compound & space group & system & method & remark & result \\
\hline
hydrogenated amorphous silicon carbide (a-SiC:H, 42 at.% H, Si$_{40}$C$_{44}$H$_{60}$ cell) & - & one NO molecule, at one cell's lowest site, centred 2.39 Å from the nearest atom of the undisturbed glass, closest contact O to H 2.42 Å & r2SCAN+rVV10 & not checked against measurements; the glass is a bond-switching model; the search can miss sites where the gas takes an electron or reacts & insertion energy (from the gas phase, negative when bound) -0.23 eV; zero-point correction to the dissolution energy 0.03 eV \\
tetragonal CuAl$_{2}$ & I4/mcm & interstitial He atom (He$_{i}$), most stable site, He next to 2 Al, host Al displaced off the lattice sites, He taken from He gas & PBEsol on rescaled r2SCAN geometries & not checked against measurements & E$_{sol}$ (no ZPE) 2.22 eV; ΔE$_{sol}$ (with r2SCAN ZPE correction) 2.29 eV \\
an extra Al atom in amorphous AlN & - & charge +1, Fermi level at mid-gap, mean over cells' lowest sites & r2SCAN+rVV10 on r2SCAN geometries & not checked against measurements; a learned potential made the glass; an electronic state is unsure & E$_{sol}$ (ref. bulk Al) -0.01 eV; insertion energy relative to an isolated Al atom -3.74 eV \\
interstitially incorporated Ru in amorphous Si$_{3}$N$_{4}$ & - & charge 0, mean over cells' lowest sites & PBEsol on r2SCAN geometries & not checked against measurements; a learned potential made the glass; the guest binds to a flaw of the glass in some cells & E$_{sol}$ (ref. bulk Ru) 2.54 eV; insertion energy relative to an isolated Ru atom -5.23 eV \\
Ru interstitial in hydrogenated amorphous silicon nitride (a-SiN:H, 20 at.% H) & - & charge 0, mean over cells' lowest sites & HSE06 on r2SCAN geometries & not checked against measurements; the glass is a bond-switching model; the glass settled further in some cells & insertion energy relative to an isolated Ru atom -3.63 eV \\
extra Zn atom in organosilicate glass (SiCOH) with CH$_{2}$ as a quarter of its bridges & - & charge +2, Fermi level at mid-gap, mean over cells' lowest sites & PBEsol on r2SCAN geometries & not checked against measurements; the glass is a bond-switching model & E$_{sol}$ (ref. bulk Zn) 4.06 eV; insertion energy relative to an isolated Zn atom 2.48 eV \\
TiAlN2 & I41/amd & interstitial Zn, an ordered alloy & RPBE on r2SCAN geometries & not checked against measurements & dissolution energy of Zn, referenced to bulk Zn 9.14 eV \\
single Co atom inserted into an amorphous SiCN:H network with 39 at.% H & - & charge 0, mean over cells' lowest sites & r2SCAN+rVV10 on r2SCAN geometries & not checked against measurements; the glass is a bond-switching model & E$_{sol}$ (ref. bulk Co) 1.95 eV; insertion energy relative to an isolated Co atom -2.94 eV \\
interstitially incorporated Re in amorphous Ta$_{2}$N & - & relaxed from the largest voids, mean over sites & PBEsol on r2SCAN geometries & not checked against measurements; a learned potential made the glass & E$_{sol}$ (ref. bulk Re) 0.39 eV \\
interstitially incorporated Ru in amorphous Zn$_{2}$SiO$_{4}$ & - & charge -1, Fermi level at mid-gap, mean over cells' lowest sites & PBEsol on r2SCAN geometries & not checked against measurements; a learned potential made the glass; charge or spin leaves the guest in some cells & E$_{sol}$ (ref. bulk Ru) 4.70 eV; insertion energy relative to an isolated Ru atom -3.07 eV \\
cubic WN & Pm$\bar{3}$m & interstitial Zn atom (Zn$_{i}$) & PBEsol on r2SCAN geometries & not checked against measurements & dissolution energy of Zn, referenced to bulk Zn 1.61 eV \\
fluorinated silicate glass (SiOF) containing 7 at.% F (Si$_{36}$F$_{8}$O$_{68}$ cell) & - & one triplet O2 molecule, at one cell's lowest site, centred 3.15 Å from the nearest atom of the undisturbed glass, closest contact O to O 3.05 Å & r2SCAN on r2SCAN+rVV10 geometries & not checked against measurements; the glass is a bond-switching model; the search can miss sites where the gas takes an electron or reacts & insertion energy (from the gas phase, negative when bound) -0.10 eV \\
hydrogenated amorphous silicon carbon nitride (SiCN:H) with 21 at.% H (model composition Si$_{46}$N$_{32}$C$_{26}$H$_{28}$) & - & one NO molecule, at one cell's lowest site, centred 2.27 Å from the nearest atom of the undisturbed glass, closest contact N to H 2.18 Å & r2SCAN on r2SCAN+rVV10 geometries & not checked against measurements; the glass is a bond-switching model; the search can miss sites where the gas takes an electron or reacts; for the intact gas, which may also react with the glass; the gas is partly an ion, which semilocal DFT favours; another electronic state may be lower & insertion energy (from the gas phase, negative when bound) -0.28 eV \\
tetragonal TiAl$_{3}$ & I4/mmm & Mo incorporated on the Ti sublattice (Mo$_{Ti}$), rich limits set by the pure elements or spontaneous vacancies, ignoring other compounds & PBEsol on r2SCAN geometries & not checked against measurements & Mo impurity formation energy in the Ti-rich limit, referenced to bulk Mo 0.20 eV; Mo impurity formation energy in the Al-rich limit, referenced to bulk Mo -1.42 eV \\
cubic Cu & Fm$\bar{3}$m & C–vacancy complex, C next to 5 Cu, including the vacancy's formation, C taken from CH4 with release of H2 & r²SCAN & not checked against measurements & E$_{sol}$ (no ZPE) 4.94 eV; zero-point-corrected energy of solution ΔE$_{sol}$ 4.36 eV \\
ZrN & Fm-3m & Si on N's site & RPBE on r2SCAN geometries & not checked against measurements & E$_{sol}$(Si) vs. bulk Si and N$_{2}$ 4.90 eV \\
reduced-density amorphous SiO$_{2}$ & - & one N2 molecule, at one cell's lowest site, centred 3.26 Å from the nearest atom of the undisturbed glass, closest contact N to O 3.26 Å & PBE0-D3(BJ) on r2SCAN+rVV10 geometries & not checked against measurements; the glass is a bond-switching model & insertion energy (from the gas phase, negative when bound) -0.28 eV \\
an extra Ru atom in amorphous Ta3N5 & - & charge +3, Fermi level at mid-gap, mean over cells' lowest sites & r2SCAN+rVV10 on r2SCAN geometries & not checked against measurements; a learned potential made the glass; the glass settled further in some cells & E$_{sol}$ (ref. bulk Ru) -0.42 eV; insertion energy relative to an isolated Ru atom -7.09 eV \\
interstitially incorporated Cu in amorphous HfAl$_{2}$O$_{5}$ & - & charge -1, Fermi level at mid-gap, mean over cells' lowest sites & r2SCAN+rVV10 on r2SCAN geometries & not checked against measurements; a learned potential made the glass; the glass settled further in some cells & E$_{sol}$ (ref. bulk Cu) 3.12 eV; insertion energy relative to an isolated Cu atom -1.02 eV \\
Ir & Fm-3m & Mo on Ir's site & r²SCAN & not checked against measurements & dissolution energy of Mo, referenced to bulk Mo -1.29 eV \\
interstitial Pb in organosilicate glass (SiCOH) with a CH3/Si ratio of 2/3 & - & charge 0, mean over cells' lowest sites & r²SCAN & not checked against measurements; the glass is a bond-switching model & E$_{sol}$ (ref. bulk Pb) 2.26 eV; insertion energy relative to an isolated Pb atom -0.56 eV \\
amorphous phase of Si$_{2}$N$_{2}$O & - & one H2 molecule, at one cell's lowest site, centred 3.18 Å from the nearest atom of the undisturbed glass, closest contact H to O 2.82 Å & rev-vdW-DF2 on r2SCAN+rVV10 geometries & not checked against measurements; a learned potential made the glass & insertion energy (from the gas phase, negative when bound) -0.20 eV \\
cubic RuSi & Pm$\bar{3}$m & boron trapped by the ruthenium vacancy, B next to 2 Si and 4 Ru, host Si displaced off the lattice sites, including the vacancy's formation, B taken from B2H6 with release of H2, removed Ru referred to the pure element & RPBE on rescaled r2SCAN geometries & not checked against measurements & E$_{sol}$ (no ZPE) 3.87 eV; ΔE$_{sol}$ (with r2SCAN ZPE correction) 3.57 eV \\
an extra Sr atom in amorphous Si3N4 & - & charge 0, mean over cells' lowest sites & r²SCAN & not checked against measurements; a learned potential made the glass; the guest binds to a flaw of the glass in some cells & E$_{sol}$ (ref. bulk Sr) -1.81 eV; insertion energy relative to an isolated Sr atom -3.64 eV \\
amorphous HfSiO4 & - & one H2 molecule, at one cell's lowest site, centred 2.69 Å from the nearest atom of the undisturbed glass, closest contact H to O 2.36 Å & r2SCAN on r2SCAN+rVV10 geometries & not checked against measurements; a learned potential made the glass & insertion energy (from the gas phase, negative when bound) 0.02 eV \\
interstitially incorporated Y in amorphous SiO$_{2}$ & - & charge +1, Fermi level at mid-gap, mean over cells' lowest sites & DD-PBE0 on r2SCAN geometries & not checked against measurements; a learned potential made the glass & insertion energy relative to an isolated Y atom -5.68 eV \\
cubic Ta & Im$\bar{3}$m & interstitial Cl atom (Cl$_{i}$), most stable site, Cl next to 6 Ta, Cl taken from Cl2 gas & PBEsol on rescaled r2SCAN geometries & not checked against measurements & E$_{sol}$ (no ZPE) 1.59 eV; ΔE$_{sol}$ (with r2SCAN ZPE correction) 1.65 eV \\
CoSi2 & Fm-3m & Mn on Si's site, rich limits set by the pure elements or spontaneous vacancies, ignoring other compounds & r²SCAN & not checked against measurements & Mn impurity formation energy in the Co-rich limit, referenced to bulk Mn 0.18 eV; Mn impurity formation energy in the Si-rich limit, referenced to bulk Mn 0.80 eV \\
V2AlC & P63/mmc & Ru on Al's site & RPBE on r2SCAN geometries & not checked against measurements & dissolution energy of Ru with elemental bulk Ru and Al as reference states 0.56 eV \\
porous organosilicate glass (SiCOH) with two methyl groups to three Si (modelled as Si27C18O45H54) & - & one N2 molecule, at one cell's lowest site, centred 2.7 Å from the nearest atom of the undisturbed glass, closest contact N to H 2.78 Å & PBE0-D3(BJ) on r2SCAN+rVV10 geometries & not checked against measurements; the glass is a bond-switching model & insertion energy (from the gas phase, negative when bound) -0.21 eV \\
hexagonal Ru & P6$_{3}$/mmc & P–vacancy complex, P next to 12 Ru, including the vacancy's formation, P taken from P2 gas & r2SCAN+rVV10 on rescaled r2SCAN geometries & not checked against measurements & E$_{sol}$ (no ZPE) -0.81 eV; ΔE$_{sol}$ (with r2SCAN ZPE correction) -0.81 eV \\
orthorhombic TiSi$_{2}$ & Fddd & bromine trapped by the silicon vacancy, Br next to 5 Ti and 9 Si, including the vacancy's formation, Br taken from HBr with release of H2, removed Si referred to the pure element & r²SCAN & not checked against measurements & E$_{sol}$ (no ZPE) 2.19 eV; zero-point-corrected energy of solution ΔE$_{sol}$ 2.20 eV \\